Computed values

At the PBEsol, with HSE06's band energies level, KAgO (I4/mmm) (carriers: holes) shows a hole mobility along the highest-mobility axis (full matrix elements) of 2 cm² V⁻¹ s⁻¹, a μ_h ⊥ c (tetragonal, trigonal or hexagonal) of 2 cm² V⁻¹ s⁻¹, a c-axis hole mobility (tetragonal, trigonal or hexagonal crystal) of 2 cm² V⁻¹ s⁻¹, a μ(m*_DOS/m_0)^(3/2) for holes of 27 cm² V⁻¹ s⁻¹, a momentum relaxation time τ_m for holes of 4 fs and a magnitude of the thermoelectric power α for hole doping of 10¹⁸ cm⁻³ within that model of 700 μV/K. At the PBEsol, with HSE06's band energies level, cubic zinc telluride (carriers: holes) shows a hole mobility along the highest-mobility axis (full matrix elements) of 150 cm² V⁻¹ s⁻¹, a μ(m*_DOS/m_0)^(3/2) for holes of 95 cm² V⁻¹ s⁻¹, a momentum relaxation time τ_m for holes of 42 fs, a magnitude of the thermoelectric power α for hole doping of 10¹⁸ cm⁻³ within that model of 420 μV/K, an acoustic-phonon contribution to the hole resistivity, to the nearest 5% of 10 % and a hole DOS effective mass from the HSE06 band structure of 0.73 m₀.